Q: What does r²SCAN give for the neutral As_In defect (site 1 of 2) in As3Ga2In4P3 (P-4m2) (24-atom cell, from the pure elements)?
A: The formation energy E_f is 2.2 eV.

Q: What does PET-MAD-S 1.6 (machine-learned potential) give for LaPd3Sn (Imma)?
A: The formation energy per atom is -0.7 eV per atom.

Q: What does r2SCAN+SOC give for the (11-20) InPY2 surface (R-3m) (7.7 Å film)?
A: The DOS within ~0.2 eV of E_F is 0.596 states/eV per atom.

Q: What does rev-vdW-DF2 give for Cl2HfO6P2 (P-3m1) (remark: doubtful)?
A: The average electron effective mass is 1.09 m₀.

Q: What does PBEsol give for the (100) AlIn2Sc5 surface (I4/mmm) (6.7 Å film)?
A: The DOS within ~0.2 eV of E_F is 1.538 states/eV per atom.

Task: estimate the PET-OMat-S (machine-learned potential) result for Ca6Ir6AlGa2 (Immm).
Answer: compression modulus 90 GPa

Q: What does EV93 give for the neutral Pd_In defect in InPd2RhSc4 (R-3m) (32-atom cell)?
A: The DOS within ~0.4 eV of E_F is 0.671 states/eV per atom.

Q: What does r²SCAN give for W substituting for Ge in alpha-cristobalite GeO2 (P41212) (1 in 8)?
A: The substitutional energy is 1.7 eV.